Calculated properties

Within r2SCAN meta-GGA, La$_{11}$Y$_{5}$O$_{24}$ [C2, no. 5] is found to have an ε$_{inf}$ of 3.95, an ionic dielectric constant of 12.2, a refractive index (RI) of 1.99, a refractive index anisotropy (Δn) of 0.003, a reflectance in the transparent region below the gap of 0.109 and an electronic polarizability volume of 81.8 Å³ per formula unit.
Within r2SCAN meta-GGA, α-terbium metaborate is found to have a largest ω$_{LO}$ among the polar modes of 1583 1/cm.
boron oxide-II was studied in r2SCAN meta-GGA (remark: signs depend on the cell's orientation), where its piezoelectric coefficient d$_{15}$ equals -0.9 pC/N, its piezoelectric coefficient d$_{24}$ equals 4.3 pC/N, its piezoelectric coefficient d$_{31}$ equals 0.1 pC/N, its piezoelectric coefficient d$_{32}$ equals 1.9 pC/N and its piezoelectric coefficient d$_{33}$ equals -1.6 pC/N.
NiTeO$_{4}$ [Imma, no. 74] (at T = 300 K) was studied in r²SCAN+U, where its intragranular κ$_{lat}$ along the a axis (grain size 100 nm) equals 6.3 W/(m·K), its b-axis lattice thermal conductivity of a single 100 nm grain equals 12 W/(m·K) and its κ$_{L}$ along c in a single 100 nm grain equals 6.3 W/(m·K).
lanthanum fluoride (LaF$_{3}$) [Pmmn, no. 59] was studied in r2SCAN meta-GGA, where its Fröhlich α (electrons) equals 11.3, its Fröhlich coupling constant α for holes equals 9.93 and its effective longitudinal optical phonon frequency equals 50 meV.
Within HSE06 with spin–orbit coupling, holes in Rb2LiAsO4 [Cmc21] (remark: The holes are so heavy that they may hop rather than move in bands, which the calculation assumes) is found to have a maximum power factor divided by relaxation time at 300 K of 12 ×10¹⁰ W/(m K² s), a maximum power factor divided by relaxation time at 600 K of 14 ×10¹⁰ W/(m K² s) and a maximum power factor divided by relaxation time at 900 K of 13 ×10¹⁰ W/(m K² s).
beta-Ga2Se3 [Cc] (at 600 K) was studied in r2SCAN meta-GGA, where its frequency at 50% cumulative lattice thermal conductivity equals 36 1/cm and its frequency at 90% cumulative lattice thermal conductivity equals 82 1/cm.
Within r²SCAN and HSE06, gadolinium pyrogermanate (Gd$_{2}$Ge$_{2}$O$_{7}$) [P4$_{1}$2$_{1}$2, no. 92] (remark: signs depend on the cell's orientation) is found to have a piezoelectric coefficient d$_{14}$ of -1.9 pC/N.